crystal & symmetry & method & bulk modulus K [GPa] \\
\hline
Sr4MgNb3O12 & Im-3m & r2SCAN meta-GGA & 163 \\